With PBEsol ΔSCF on r2SCAN+rVV10 geometries, we obtain for a surface Zr atom (bonded to 6 O, and to S of the adsorbate; 1.3 Å below the adsorbate-free surface's top heavy atom) beside reacted BuSH (split into C4H9S (on Zr) and H (on O)) on bare monoclinic ZrO2(-111) (coverage 0.75 per nm²) (remark: its lab check passed, but had no case like this; other products may be lower; less sure for a transition metal in a compound) a Zr 3d5/2 relative binding energy (substrate line set to zero) of -0.24 eV.